First-principles data

surface-hydroxylated (111)-oriented MgO with 13.1 OH/nm² in bridging positions, modified by adsorption of 6.6 HCl/nm², surface area of 0.92 nm² per cell by r²SCAN+rVV10 (remark: a rebuilt layer, which a real surface needn't reach; from a provisional projection) → mean Cl-Mg ICOHP for added chlorine bonded to 1 Mg -1.86 eV, mean Cl-Mg bond order (ICOBI) for added Cl bonded to 1 Mg 0.25